DFT results

Formula, Symmetry, Method, Result, expt.
tetragonal CdTe, P4_2/mnm, HSE06, theoretical energy gap 1.63 eV, "CdTe (zinc blende, F-43m): band gap 1.5 eV"
tetragonal GeAs, -, r2SCAN, a-axis lattice constant 3.698 Å; unit-cell parameter c 5.951 Å; mass density 6.021 g cm⁻³; mean NN distance 2.486 Å; average nearest-neighbor distance around As (CN = 5) 2.625 Å, "a = 3.715, c = 5.832 Å (tetragonal high-pressure phase (distorted NaCl), quenched, X-ray precession photographs), density 6.1 g/cm³ (tetragonal high-pressure phase (distorted NaCl), quenched, X-ray density)"